Calculated properties

At the r²SCAN level, a dilute Ni solute in Sr2AuN (space group Cmcm) (remark: it replaces Au; with a chemical potential of -0.93 eV for the replaced atom) shows a heat of solution from its element of 1.38 eV.
At the HSE06 level, monoclinic C$_8$H$_{10}$K$_4$O$_{13}$(001) surface (space group C2, no. 5) (top layer H, then KO$_2$, from the bulk band edges) shows an electron affinity of 0.50 eV.
According to r²SCAN, a dilute Te solute in Co2Al5 (space group P63/mmc) (remark: it replaces Al) has a heat of solution at saturation of 3.01 eV and a change of volume of 9.6 Å³ per solute atom.
According to r2SCAN with HSE06 band edges, F$_{O}$ in KTP-type KGeO(PO$_4$) (site 4a at 0.23 0.55 0.69, in the growth that favours it most) has a formation energy with Fermi level in mid gap of -0.24 eV.